Calculated properties

ScTi2B6 (space group P6/mmm), (30-32) surface by DFT (r2SCAN) => surface energy 3.25 J/m^2
Mg5Sc2O8(111) slab (space group I4/mmm, #139) by DFT (r2SCAN) => surface energy 1.57 J/m^2